Calculations on orthorhombic Fe2Ni5Pd5 (Pmm2, no. 25) (Pmm2 order with 38% unlike pairs) with EAM (force field) yield an energy relative to the Pmmm order with 67% unlike pairs of -12.51 meV/atom.